First-principles data

Compound	Symmetry	Method	Mean atomic volume [Å³ per atom]
CaFe3O4	Pm-3m	DFT (r2SCAN)	11
GaAl4N2As3	R3m	DFT (PBEsol)	18